Simulation summary

Within r2SCAN, LaFeGe3 (I4mm) is found to have an a-axis CTE at room temperature of 16.0 ppm/K, an axial thermal expansivity (1/b)(db/dT) at room temperature of 16.0 ppm/K and an α_c(300 K) of 9.6 ppm/K.

Ni3P (I-4) was studied in r2SCAN, where its a-axis CTE at room temperature equals 11.5 ppm/K, its axial thermal expansivity (1/b)(db/dT) at room temperature equals 11.5 ppm/K and its α_c(300 K) equals 12.3 ppm/K. In experiments on it, the linear thermal expansion coefficient is 12.65 10⁻⁶/K (300 to 1073 K).

Nb₅P₄Pd₄ (#87) was studied in r2SCAN, where its a-axis CTE at room temperature equals 7.7 ppm/K, its axial thermal expansivity (1/b)(db/dT) at room temperature equals 7.7 ppm/K and its α_c(300 K) equals 10.7 ppm/K.

Within r2SCAN, InAlN2 (Pmc21) is found to have an a-axis CTE at room temperature of 4.0 ppm/K, an axial thermal expansivity (1/b)(db/dT) at room temperature of 4.2 ppm/K and an α_c(300 K) of 2.8 ppm/K.